DFT results

crystal  space group  system  experiment  functional  result
YHf2N3  P-3m1  +1% uniaxial strain along [0001]  -  DFT (r2SCAN)  a-axis length 3.255 Å; c-axis length 8.166 Å; ρ_calc 10.81 g/cm^3; nearest-neighbor distance averaged over all atoms 2.282 Å; shortest center-to-vertex distance in the Hf coordination polyhedron 2.241 Å; longest Hf–neighbour distance in the first coordination sphere 2.299 Å
Y10PN  P2/m  (001)-plane biaxial strain: +1%  -  DFT (r2SCAN)  a-axis length 6.473 Å; lattice parameter b 3.679 Å; c-axis length 15.15 Å; ρ_calc 4.347 g/cm^3; nearest-neighbor distance averaged over all atoms 3.048 Å; shortest center-to-vertex distance in the Y coordination polyhedron 2.466 Å
Mg3BN3  P4/mmm  (001)-plane biaxial strain: -1%  Mg3BN3 (tetragonal, high-pressure phase): density 2.75 g/cm³  DFT (r2SCAN)  a-axis length 3.046 Å; c-axis length 7.876 Å; ρ_calc 2.857 g/cm^3; nearest-neighbor distance averaged over all atoms 1.749 Å; shortest center-to-vertex distance in the B coordination polyhedron 1.339 Å; longest B–neighbour distance in the first coordination sphere 1.339 Å
LaPt5Al2 intermetallic  I4/mmm  -  -  DFT (r2SCAN)  a-axis length 4.159 Å; c-axis length 15.39 Å; ρ_calc 14.58 g/cm^3; nearest-neighbor distance averaged over all atoms 2.667 Å
TiSnS2Se2  Pm  pressure: 2 GPa  -  r2SCAN+D3(BJ)  a-axis length 5.742 Å; lattice parameter b 3.566 Å; c-axis length 6.353 Å; ρ_calc 4.960 g/cm^3; nearest-neighbor distance averaged over all atoms 2.502 Å; shortest center-to-vertex distance in the Sn coordination polyhedron 2.553 Å
La5Ag intermetallic  P4/mmm  (110)-plane biaxial strain: +3%  -  DFT (r2SCAN)  a-axis length 3.816 Å; c-axis length 14.22 Å; ρ_calc 6.444 g/cm^3; nearest-neighbor distance averaged over all atoms 3.461 Å; shortest center-to-vertex distance in the Ag coordination polyhedron 3.244 Å; longest Ag–neighbour distance in the first coordination sphere 3.377 Å
SnGeSe4  P-42c  -  -  DFT (PBEsol)  a-axis length 5.837 Å; c-axis length 9.933 Å; ρ_calc 4.977 g/cm^3; nearest-neighbor distance averaged over all atoms 2.405 Å
Ta2RuCu intermetallic  Cmmm  -  -  DFT (r2SCAN)  a-axis length 5.572 Å; lattice parameter b 7.331 Å; c-axis length 2.997 Å; ρ_calc 14.29 g/cm^3; nearest-neighbor distance averaged over all atoms 2.747 Å